{"compound": "NiAs-type IrSn", "method": "r²SCAN+rVV10", "DOS within ~0.2 eV of EF [states/eV per atom]": 0.365, "Fermi velocity averaged over the Fermi surface [10⁵ m/s]": 8.361}
{"compound": "EuPtGe3 (europium platinum germanide)", "space_group": "I4mm, no. 107", "system": "+0.75% [100]/[001] shear strain", "method": "PBEsol", "mean nearest-neighbour (NN) spacing [angstrom]": 2.607, "smallest first-neighbour distance of europium [angstrom]": 3.244, "longest Eu bond length in the first coordination shell [angstrom]": 3.487}
{"compound": "KMoBr6 (potassium molybdenum bromide)", "space_group": "R-3m, no. 166", "system": "lattice parameters set to RbMoBr6 values", "method": "PBEsol+DMFT", "maximum long-time d-shell magnetic moment in the paramagnetic phase [Bohr magnetons]": 0.964, "maximum instantaneous local moment of a d shell [Bohr magnetons]": 1.893, "m*/m_band": 1.715}
{"compound": "intermetallic Co8RhIr", "space_group": "P3m1, no. 156", "method": "PBEsol", "atomic volume [Å³/atom]": 11}
{"compound": "intermetallic CrAu2Ni", "space_group": "I-4m2, no. 119", "system": "uniaxial [110] strain of -3.6%", "method": "OFR2", "DOS within ~0.4 eV of EF [states/eV per atom]": 0.840, "maximum site-projected spin moment [Bohr magnetons]": 3.364}
{"compound": "Hf2Zr2S7Se", "space_group": "P3m1", "system": "+1% uniaxial strain along [0001]", "method": "HSE06+D3", "calculated Eg^dir [eV]": 1.849, "directionally averaged hole effective mass (harmonic mean) [mₑ]": 0.325, "E_strained − E_unstrained [meV/atom]": 0.060, "uniaxial stress (+ tensile, − compressive) [GPa]": 0.213}
{"compound": "Na6CrS4 (sodium chromium sulfide)", "space_group": "P63mc, no. 186", "method": "HSE06", "total magnetic moment per atom [μB/atom]": 0.4}
{"compound": "intermetallic La4CuIn3", "space_group": "P4/mmm, no. 123", "method": "PET-OMat-S (machine-learned potential)", "remark": "without LO-TO splitting", "highest-frequency Γ mode without LO–TO splitting [cm⁻¹]": 110}
{"compound": "Nb5CrN6 (niobium chromium nitride)", "space_group": "C2/m, no. 12", "method": "SevenNet-0 (machine-learned potential)", "remark": "not the ground state", "minimum optical phonon frequency ω_min at the Γ point (imaginary modes negative) [cm⁻¹]": -119.0}
{"compound": "Ti3MoCo2Si3 (titanium molybdenum cobalt silicide)", "space_group": "Amm2, no. 38", "system": "under biaxial strain of +1% in the (001) plane", "method": "r2SCAN", "lattice parameter a [angstrom]": 3.481, "unit-cell parameter b [angstrom]": 10.87, "lattice parameter c [angstrom]": 6.494, "D_calc [g/cm³]": 5.968, "mean nearest-neighbour (NN) spacing [angstrom]": 2.422, "smallest first-neighbour distance of cobalt [angstrom]": 2.295}
{"compound": "GeSnO2Cl2", "space_group": "P4mm", "method": "r²SCAN+rVV10", "atomic volume [Å³/atom]": 16}
{"compound": "Ti3Pt2NiSi3", "space_group": "P3m1", "method": "TASK", "electron effective mass m* [mₑ]": 1.88}
{"compound": "Sc2CF2", "space_group": "R-3m", "system": "+0.75% shear strain between [11-20] and [0001]", "method": "HSE06+D3(BJ)", "calculated E_gap [eV]": 1.8}
{"compound": "intermetallic Ni2PdIn2", "space_group": "P3m1, no. 156", "method": "r2SCAN", "K0 [GPa]": 124}
{"compound": "SiGe3N4O2", "space_group": "P1", "system": "+1.5% biaxial strain in the (001) plane", "method": "GW (G0W0@HSE06)", "calculated E_gap [eV]": 5.9}
{"compound": "Hf2Ga3", "space_group": "Cmcm", "system": "+0.75% uniaxial strain along [010]", "method": "PBEsol", "longest Hf bond length in the first coordination shell [angstrom]": 3.105, "average transverse strain [%]": -0.233}